Simulation summary

r²SCAN predicts that interstitial O at the Σ3 (112)[1$\bar{1}$0] symmetric tilt grain boundary in NiAl with the CsCl structure (most stable site, solute coverage of 1 atom per 0.80 nm²) has a shortest O-Al distance from the solute of 1.79 Å, a shortest O-Ni distance from the solute of 1.96 Å, a Bader charge of solute O of -1.75 e and a Voronoi volume V$_{V}$ of solute O of 8.7 Å^3.